First-principles data

Q: What does r²SCAN+U give for CuMnP2O7 [C2, No. 5]?
A: The net magnetic moment is 0.00 μB per atom.

Task: estimate the r²SCAN result for V12Si3As [Pmmm, No. 47].
Answer: net magnetic moment 0.10 μB per atom

Q: What does r²SCAN+rVV10 give for Rb4CrS4 [P4_2/nmc, No. 137]?
A: The net magnetic moment is 0.22 μB per atom.

Task: estimate the r²SCAN+rVV10 result for Ag5Cl8 [C2/m, No. 12].
Answer: net magnetic moment 0.16 μB per atom

Task: estimate the r²SCAN+U result for BaCu(SeO4)2 [P-1].
Answer: net magnetic moment 0.08 μB per atom

Q: What does r²SCAN give for Ni9Pt2Ge [P4/mmm, No. 123]?
A: The net magnetic moment is 0.51 μB per atom.

Q: What does r²SCAN+U give for RbTiF4 [Cmcm, No. 63]?
A: The net magnetic moment is 0.00 μB per atom.

Task: estimate the r²SCAN+rVV10 result for FrHfCl14 [P1, No. 1].
Answer: net magnetic moment 0.06 μB per atom

Q: What does r²SCAN give for Ca3Sc2NpN6 [C2/m, No. 12]?
A: The net magnetic moment is 0.08 μB per atom.

Task: estimate the r²SCAN result for VWCr2 [Fm-3m].
Answer: net magnetic moment 0.17 μB per atom

Q: What does r²SCAN give for FePd5Au6 [Immm]?
A: The net magnetic moment is 0.35 μB per atom.

Q: What does r²SCAN give for CsOsF6 [R-3m, No. 166]?
A: The net magnetic moment is 0.00 μB per atom.